First-principles data

RPA@r²SCAN on r²SCAN+rVV10 geometries predicts that HfO2 in the monoclinic P21/c phase (clamped to the polar phase's (001) plane at +3% biaxial strain, in its own lowest orientation) (remark: not checked against measurements) has a relative energy with respect to the ferroelectric Pca2_1 film of -116.6 meV per formula unit.